Crystal, System, Theory, Remark, "σ_ion (total, electron impact, 10 eV) [Å²]", "σ_ion (total, electron impact, 12 eV) [Å²]", "σ_ion (total, electron impact, 15 eV) [Å²]", "σ_ion (total, electron impact, 20 eV) [Å²]", "σ_ion (total, electron impact, 30 eV) [Å²]", "σ_ion (total, electron impact, 50 eV) [Å²]"
gaseous SbH2(OMe), name: dihydrido(methoxo)antimony, binary-encounter-Bethe (BEB) theory on G0W0 levels//ωB97X-D3(BJ), not checked against measurements, 0.000743, 0.587, 1.89, 4.29, 7.55, 9.91